Task: estimate the r2SCAN + spin-orbit coupling result for C8H24MnN2Se10Sn4 (I-4).
Answer: orbital moment per Mn atom (M ∥ c) 0.013 Bohr magnetons and orbital moment μ_L of Mn for spins parallel to [0.70 1 0] 0.012 Bohr magnetons